Task: estimate the r2SCAN+U and HSE06 result for eldfellite (sodium iron(III) sulfate).
Answer: total (electronic + ionic) dielectric constant 9

Task: estimate the r2SCAN+rVV10 result for orthorhombic FeNbTe2 (Pmna).
Answer: calculated band gap 0.0 eV

Task: estimate the r2SCAN+rVV10 and r2SCAN result for orthorhombic Bi2OSe2 (Cmc21).
Answer: largest squared electromechanical coupling factor for thickness-shear vibration 6.4 %, highest e31,f under substrate clamping 0.82 C m⁻² and highest figure of merit for piezoelectric energy harvesting 2.3 GPa

Q: What does HSE06+SOC give for orthorhombic ordered W0.5Mo0.5Te2 (Cmm2)?
A: The S_undoped(600 K) with DOS scattering is 53 uV/K and the S_undoped(900 K) with DOS scattering is 118 uV/K.

Task: estimate the r2SCAN+SOC result for holes in monoclinic Na(H3PO4)(HSO4) (P21) (remark: The holes are so heavy that they may hop rather than move in bands, which the calculation assumes).
Answer: Seebeck coefficient at 600 K and a carrier concentration of 1e+18 cm⁻³ 840 uV/K, Seebeck coefficient at 600 K and a carrier concentration of 1e+19 cm⁻³ 642 uV/K, Seebeck coefficient at 600 K and a carrier concentration of 1e+20 cm⁻³ 443 uV/K and Seebeck coefficient at 600 K and a carrier concentration of 1e+21 cm⁻³ 243 uV/K

Task: estimate the r2SCAN+rVV10 result for Rb2LiVS4 (Fddd) (remark: without LO-TO splitting).
Answer: top zone-centre optical mode 526 cm-1

Q: What does r²SCAN give for orthorhombic La3CuO2S3 (Pnma) (remark: without LO-TO splitting)?
A: The top zone-centre optical mode is 491 cm-1.

Q: What does r2SCAN and r2SCAN+rVV10 give for tetragonal KPrTe4 (P4/nbm)?
A: The electronic dielectric constant is 8.83, the ε_ion is 2.91, the refractive index is 2.97, the optical birefringence is 1.113, the sub-bandgap reflectance is 0.246 and the αel is 36.2 Å³ per formula unit.

Q: What does r2SCAN+SOC give for holes in monoclinic ZrGe2O6 (C2/c)?
A: The Seebeck coefficient at 600 K and a carrier concentration of 1e+18 cm⁻³ is 776 uV/K, the Seebeck coefficient at 600 K and a carrier concentration of 1e+19 cm⁻³ is 577 uV/K, the Seebeck coefficient at 600 K and a carrier concentration of 1e+20 cm⁻³ is 380 uV/K and the Seebeck coefficient at 600 K and a carrier concentration of 1e+21 cm⁻³ is 187 uV/K.

Task: estimate the r²SCAN result for Ca2SeS (R-3m).
Answer: formation energy relative to the convex hull 7 meV atom⁻¹, cohesion energy 4.80 eV atom⁻¹ and mass density 3.23 g cm⁻³

Q: What does HSE give for the 3d5/2 core orbital of yttrium in cubic YTi2Al20 (Fd-3m)?
A: The Fermi-referenced EB is 155.53 eV.

Task: estimate the HSE06+SOC result for CB electrons in tetragonal KInTe2 (I4/mcm).
Answer: Seebeck coefficient at 900 K and a carrier concentration of 1e+18 cm⁻³ -565 uV/K, Seebeck coefficient at 900 K and a carrier concentration of 1e+19 cm⁻³ -372 uV/K, Seebeck coefficient at 900 K and a carrier concentration of 1e+20 cm⁻³ -213 uV/K and Seebeck coefficient at 900 K and a carrier concentration of 1e+21 cm⁻³ -94 uV/K

Task: estimate the r2SCAN+SOC result for CB electrons in rhombohedral ordered Mg0.5Hg0.5Se0.5S0.5 (R3m) (remark: The undoped crystal's own electrons and holes change the coefficient by 10 μV/K or more up to 10¹⁸ per cm³ at 900 K, and the second set's often at heavier doping and lower temperature too. Those values hang on the gap, and on giving electrons and holes the same relaxation time. r2SCAN usually makes a gap too narrow. HSE06 gives these bands a gap of 1.12 eV).
Answer: Seebeck coefficient at 300 K and a carrier concentration of 1e+18 cm⁻³ -218 uV/K, Seebeck coefficient at 300 K and a carrier concentration of 1e+19 cm⁻³ -75 uV/K and Seebeck coefficient at 300 K and a carrier concentration of 1e+20 cm⁻³ -23 uV/K

Task: estimate the r2SCAN+U and HSE06 result for rhombohedral GaCr(BO3)2 (R-3).
Answer: total (electronic + ionic) dielectric constant 9

Task: estimate the PBEsol+SOC result for monoclinic TaW (Cm).
Answer: superconducting transition temperature for μ* = 0.10 0.00 K and superconducting transition temperature for μ* = 0.16 0.00 K

Q: What does HSE give for the 2p3/2 core orbital of silicon in α-diplatinum silicide?
A: The Fermi-referenced EB is 100.36 eV.